borophosphosilicate glass with a 3:2:14 molar ratio of boron to phosphorus to silicon (model composition Si₂₈B₆P₄O₇₅), reaction P-O + CH3OH → P-OCH3 + H-O of one molecule with one P-O bond, at one 1.56 Å bond picked for a low transition state, with the attacked P bonded to 4 O, and the leaving O to 1 P and 1 Si at an angle of 147° to the bond, before the molecule comes; r²SCAN+rVV10 (remark: the glass is a bond-switching model); net charge on the attacked P by Bader partitioning 3.77 e; net atomic charge of the leaving O from Bader analysis -1.61 e